Simulation summary

Ga4SiO8 in C2/m, no. 12; MACE-MPA-0 (machine-learned potential); formation energy: -2.17 eV per atom
Mg4Se3Te in Cm, no. 8; HSE06 hybrid DFT; calculated bandgap: 2.92 eV
ZrYSb in P4/nmm, no. 129; DFT (PBEsol); mean atomic volume: 24.6 A^3/atom
Mo2Ta2CN in P-3m1, no. 164; vdW-DF3-opt1; mean atomic volume: 13.0 A^3/atom
La2OsPd in Amm2; r2SCAN meta-GGA (remark: doubtful: two programs disagree under PBEsol); mean nearest-neighbour distance: 2.980 Å; length of lattice vector a: 4.692 Å; cell parameter along the b axis: 3.806 Å; lattice constant c: 10.85 Å; mean first-shell distance ⟨R⟩ for the Os site: 2.940 Å
Ga3In2P5 in I-4m2, no. 119; r2SCAN+SOC; calculated bandgap: 1.47 eV [measured: Ga0.6In0.4P (alloy, F-43m): band gap 1.85 eV (approximate; 30-35 nm film made by In ion implantation of GaP(111) and annealing)]
Cr7Mo in I4/mmm, no. 139; HSE03; calculated bandgap: 0.00 eV
GaTi3 in Pm-3n, no. 223; SCAN; formation energy: -0.37 eV per atom
Be2Li3NaTe2S2 in Cm, no. 8; r2SCAN+rVV10; formation energy: -1.05 eV per atom
ZnCdMgSe3 in R3m, no. 160, keeping the MgCdZnS3 lattice; r2SCAN meta-GGA; calculated bandgap: 2.05 eV
SnGe4Se2Te3 in Cm; DFT (PBEsol); mean atomic volume: 25.4 A^3/atom
InAl3P2SbAs in Cm; r2SCAN meta-GGA; calculated bandgap: 0.93 eV
Sn2CGe in P-4m2, no. 115; PET-OMat-S (machine-learned potential); lowest zone-center optical phonon frequency (negative if imaginary): 41.45 cm⁻¹
Ga3NiLa4 in Pmm2, no. 25; r2SCAN meta-GGA (remark: without LO-TO splitting); highest Γ-point phonon frequency: 200 cm⁻¹
RbK2LaBr6 in R3; DFT (PBEsol); elastic tensor component C33: 13.07 GPa; elastic tensor component C44: 4.56 GPa; Voigt-Reuss-Hill Poisson ratio ν_VRH: 0.365; longitudinal acoustic velocity (polycrystalline average): 2.314 km s⁻¹; polycrystalline shear wave velocity: 1.067 km s⁻¹; ΘD (elastic): 104.2 K
FeCo4Al3 in P4/mmm; DFT (PBEsol); magnetic moment: 0.64 μB/atom